Computed values

AM05 gives Mg2BiS (R-3m) (remark: without LO-TO splitting) an ω<sub>max</sub>(Γ) of 303 1/cm.